Within optB86b-vdW, RhOCl (Pmmn) is found to have a formation energy of -0.76 eV atom⁻¹.
FeZrOF5 (Imma) was studied in PBE, where its formation energy equals -2.92 eV atom⁻¹.
Within r2SCAN, tetragonal SrCo2P2N (I4/mmm, tetragonal) is found to have a formation energy of -0.82 eV atom⁻¹.
Within r²SCAN+U, Ba2Sr2Fe4O11 (Cmmm) is found to have a formation energy of -2.29 eV atom⁻¹.
tetragonal PdGa2S4 (P4_2/mnm, tetragonal) was studied in r²SCAN+rVV10, where its formation energy equals -0.69 eV atom⁻¹.
Within r2SCAN, DyScS3 (R32) is found to have a formation energy of -2.26 eV atom⁻¹.
Within r²SCAN+rVV10, tetragonal Tl2AgSbSe4 (I-42m, tetragonal) is found to have a formation energy of -0.29 eV atom⁻¹.
rhombohedral Na4Ni3TeO8 (R-3m, rhombohedral) was studied in r2SCAN, where its formation energy equals -1.47 eV atom⁻¹.
Within r2SCAN, hexagonal Sc3Os3BeSi2 (P-62m, hexagonal) is found to have a formation energy of -0.70 eV atom⁻¹.
Within r2SCAN, orthorhombic Ru2SiP (Pmc2_1, orthorhombic) is found to have a formation energy of -0.64 eV atom⁻¹.
Na4GeO4 (P-43m) was studied in PBEsol, where its formation energy equals -1.41 eV atom⁻¹.
Within r2SCAN, Li2MgF4 (I4/mmm) is found to have a formation energy of -3.41 eV atom⁻¹.
Ag2PdBr4 (P21/c) was studied in r²SCAN+rVV10, where its formation energy equals -0.40 eV atom⁻¹.
Within PBE, triclinic Fe2B2O5 (P-1, triclinic) is found to have a formation energy of -1.69 eV atom⁻¹.
monoclinic Ru2P2SeS (P2_1, monoclinic) was studied in r2SCAN, where its formation energy equals -0.72 eV atom⁻¹.
Ni2In5Sn (Amm2) was studied in r2SCAN, where its formation energy equals -0.10 eV atom⁻¹.
Within r²SCAN+D4, monoclinic BiSbF8 (P2_1/m, monoclinic) is found to have a formation energy of -2.54 eV atom⁻¹.
Within PBE, tetragonal LaCr2Ge2 (I4/mmm, tetragonal) is found to have a formation energy of -0.37 eV atom⁻¹.
NaMnAsO4 (Pc) was studied in r²SCAN+U, where its formation energy equals -1.86 eV atom⁻¹.
rhombohedral HfNbN2 (R-3m, rhombohedral) was studied in r2SCAN, where its formation energy equals -1.53 eV atom⁻¹.
cubic BaYb3O4 (Pm-3m, cubic) was studied in r2SCAN, where its formation energy equals -2.86 eV atom⁻¹.
Within PBE, orthorhombic Fe3Co8Ga (Immm, orthorhombic) is found to have a formation energy of -0.04 eV atom⁻¹.
Within HSE06, monoclinic CsBiO2 (C2/c, monoclinic) is found to have a formation energy of -1.28 eV atom⁻¹.
hexagonal UPH (P-6m2, hexagonal) was studied in r²SCAN+rVV10, where its formation energy equals -0.92 eV atom⁻¹.